wurtzite aluminium nitride, point defect P_{N}, neutral defects, 1 × 10²⁰ cm⁻³, 300 K, RTA by r2SCAN + T-matrix and Boltzmann transport (remark: this method missed its lab check) => phonon frequency at 50% cumulative lattice thermal conductivity 3.4 THz, MFP below which phonons contribute 50% of the lattice thermal conductivity 520 nm
isolated neutral Nb–Cd atom pair, collision: head-on, energy: CM frame, electronic state: lowest found by scalar-relativistic ωB97M-V (remark: not checked against measurements) => distance of closest approach r0 at E = 1000 eV 0.694 angstrom, distance of closest approach r0 at E = 3000 eV 0.4911 angstrom
monoclinic HfO2 (space group P21/c), N on O's site next to a vacancy of O, charge 0, spin 1/2, on the O site with 4 Hf at a mean 2.20 Å and the O site with 3 Hf at a mean 2.08 Å, about C1 symmetry, nucleus: O with 4 Hf at 2.15 to 2.28 Å, 6.05 Å from the atom with the most spin by HSE06 => integrated p spin density inside the atomic PAW sphere 0.004 electrons
alpha-aluminium oxide, V_{Al}–F_{O}, charge -1, spin 1/2, about C1 symmetry, nucleus: Al with 6 O at 1.85 to 1.97 Å, 4.01 Å from the atom with the most spin by r2SCAN on HSE06 geometries (remark: the isotropic part lacks core polarization) => ²⁷Al isotropic hyperfine coupling constant 5.05 MHz, ²⁷Al anisotropic hyperfine constant b (A∥ = a + 2b) 1.78 MHz
low-density a-InGaZnO₄ model with ρ = 5.53 g·cm⁻³, Ga atom (bonded to 4 O; 3.94 Å from the defect) at interstitial H (charge -1; as H on metal; nearest metals Ga at 1.5 Å, Ga at 2.5 Å, Zn at 2.8 Å, Ga at 3.3 Å and Ga at 3.4 Å) by r2SCAN (remark: not checked against measurements; a learned potential made the glass; usually not the lowest form at this charge; includes a lasting rearrangement of the glass; without the cell's charged background, about 0.2 eV higher per unit of positive charge; with the core hole its sign may differ) => initial-state Ga 1s core-level binding energy shift relative to the Ga average in the defect-free film -0.09 eV, Ga 1s binding energy shift in the initial-state approximation, relative to the same atom without the defect 0.01 eV
reaction Ru(PhEt)(chd)* → Ru(cyclo[CH2CHCHCHCHCH])(PhEt)* + H* on Ru(0001) precovered with 7.5 NH per nm², 1.59 nm² cell, PhEt: ethylbenzene, chd: 1,3-cyclohexadiene by r2SCAN+rVV10//rev-vdW-DF2 (remark: the same calculation in rev-vdW-DF2 missed its lab check on clean surfaces' barriers) => activation energy from the adsorbed reactant 0.72 eV
ZnF2(110), reaction Zn(OCH3)* + F* + Si(CH3)3(OCH3)(g) → Zn(OCH3)2* + SiF(CH3)3(g) at a top Zn atom (originally bonded to 5 F), 1.65 nm² cell by ωB97M-V//r2SCAN+rVV10 (remark: not checked against measurements) => energy of reaction for ligand uptake -0.39 eV
model SiOCH: methylated a-SiO₂, 2.8 Si-CH₃ nm⁻², 1.4 OH nm⁻², reaction O-H* + butanal → O-(butanal·H)*, 1.45 nm² supercell by r2SCAN+rVV10 (remark: one patch of a glass that a learned potential made; the slab may have a lower form) => Bader charge on the reacting H atom in the transition state 0.66 e, Bader charge on the reacting C atom in the transition state 0.86 e
gas-phase silyl group transfer between MoOCl₄ and SiHCl₃ producing MoO(SiCl₃)Cl₃ and HCl by PBE0-D3(BJ)//ωB97X-D3(BJ) (remark: not checked against measurements) => reaction enthalpy ΔHr (298 K) 31.6 kJ mol⁻¹
the reaction Al(CH3)3* + MoO2Br2* → Al(CH3)3Br* + MoO2Br* on Mo(321) by rev-vdW-DF2 (remark: this method puts whole depositions too far uphill) => reaction energy relative to isolated adsorbed species, without coadsorbate interactions 0.88 eV
gas-phase reaction Ru(Me-amd)2 → Ru(Me-amd) + Me-amd, Me-amd: N,N'-dimethylacetamidinato by a collision-limit estimate on ωB97M-V//PBE0-D3(BJ) (remark: not checked against measurements; a ground state's spin is unsure) => upper-bound log10 k(p→∞) at 200 °C, with k in s⁻¹ -26.7, upper-bound log10 k(p→∞) at 300 °C, with k in s⁻¹ -18.4, upper-bound log10 k(p→∞) at 400 °C, with k in s⁻¹ -12.6
2-atom W nanocluster on the CH₃-capped Si(111) surface, one CH₃ per top Si atom, most favorable adsorption geometry found, cluster unreacted with the surface by rev-vdW-DF2 (remark: the same calculation in r2SCAN+rVV10 missed its lab check; rests on an intact structure that is metastable against reacting with the surface) => binding energy per atom relative to isolated adatoms (positive = bound) 2.58 eV, detachment energy of one atom to an isolated adatom 5.16 eV
N on O's site in amorphous In-Ga-Zn oxide (In:Ga:Zn = 10:1:1), at an O site originally bonded to Ga at 1.84 Å, In at 2.04 Å, In at 2.14 Å by HISS (remark: a learned potential made the glass; not checked against measurements, and a related check on crystals missed; one site in one model) => transition level (+/-) below Ec 1.06 eV, transition level (+/-) above Ev 1.85 eV
orthorhombic platinum monosilicide (space group Pnma) by r2SCAN+rVV10//rev-vdW-DF2 (remark: not checked against measurements) => Gibbs formation energy at 200 °C, harmonic phonons -0.694 eV atom⁻¹, Gibbs formation energy at 300 °C, harmonic phonons -0.696 eV atom⁻¹, Gibbs formation energy at 400 °C, harmonic phonons -0.697 eV atom⁻¹
gaseous ZrCl(OMe)3⁺, doublet, cation of: chlorotrimethoxozirconium by ωB97X-D3(BJ) => lowest Hirshfeld spin population on any one OMe ligand 0.02, maximum Hirshfeld α − β electron population of a single OMe ligand 0.96
3C-carborundum, point defect H_{C}, charge state +3 by HSE06 (remark: from a small supercell, whose images affect the defect strongly; rough, as an atom is too loosely held to be harmonic) => on-site IFC of H (softest axis) 1.7 eV/Å², on-site force constant of H along the intermediate principal axis 1.7 eV/Å², on-site spring constant k_max of hydrogen in the direction of greatest stiffness 2.8 eV/Å²